Computed values

[SCAN+rVV10] ordered MgGeP₀.₅As₁.₅ [C2, monoclinic], substitutional In on the Ge site, 1 of 8 replaced (remark: doubtful: it includes the strain energy of another functional's geometry): substitution energy = 0.51 eV
[HSE12s] Zr2ZnAl [Amm2], (010) surface, 6.7 Å film (remark: doubtful: it includes the strain energy of another functional's geometry): surface energy = 1.81 J/m2
[BLYP] Be₃N₂(10-10) surface [P6₃/mmc, hexagonal], t_film = 4.9 Å: EA = 1.97 eV
[PET-OMAD-S (machine-learned potential)] Ge2Si7C [R3m], (11-20) surface, 7.5 Å film: surface energy = 1.05 J/m2
[r²SCAN] Ti₄Si₂CN [P-3m1, trigonal], neutral N-on-C antisite, 32-atom supercell, referenced to the pure elements: formation enthalpy = -1.89 eV
[PET-MAD-S 1.6 (machine-learned potential)] Z-phase NbCrN, neutral Nb vacancy, 24-atom supercell, referenced to the pure elements: formation enthalpy = 3.43 eV
[DFT-LDA] LaNiRuGe₂(100) surface [I-4m2, tetragonal], t_film = 12.2 Å (remark: doubtful: it includes the strain energy of another functional's geometry): surface energy = 1.61 J/m2
[DFT-LDA] Cu₈Al₃(100) surface [C2/m, monoclinic], t_film = 4.0 Å (remark: doubtful: it includes the strain energy of another functional's geometry): surface energy = 2.02 J/m2
[GGA-PBEsol] Ba₂Cu₃O₅ [Cmmm, orthorhombic]: E_form = -1.47 eV per atom
[HSE] Sc₃Rh₂PdGa₃ [P-62m, hexagonal]: calculated energy gap = 0.00 eV
[GGA-PBEsol] V₃Pd₄ [P6/mmm, hexagonal], neutral Pd-on-vanadium antisite, 28-atom supercell, Pd-rich conditions: formation enthalpy = -0.03 eV
[HSE] Ru₄Ir₄Ni(001) surface [I4/mmm, tetragonal], t_film = 5.6 Å: DOS within ~0.2 eV of E_F = 0.785 states/eV per atom